{"formula": "La in place of Ni at the interface of NiGe(101) on Ge(111)", "case": "1.79×10¹⁴ per cm²", "xc": "DFT-HSE06", "remark": "another sort of site lies lower; a lone dopant may differ; an idealized interface; the same calculation in r2SCAN failed its lab check", "energy of an interstitial at the interface relative to the main interface site [eV]": -0.34, "relative energy (Ni site in the 2nd atomic layer of NiGe vs. main interface site) [eV]": 0.00, "relative energy (Ni site in bulk-like NiGe vs. main interface site) [eV]": 3.41}
{"formula": "Y substituting for Ni at the NiSi(001)/Si(001) interface", "case": "2D concentration of 1.12×10¹⁴ atoms per cm²", "xc": "DFT-HSE06", "remark": "another sort of site lies lower; the contact is strongly strained; an idealized interface; the same calculation in r2SCAN failed its lab check", "relative defect energy of X_Ni in the interface, referred to the main interface site [eV]": 0.00, "relative energy (Ni site in bulk-like NiSi vs. main interface site) [eV]": 3.52}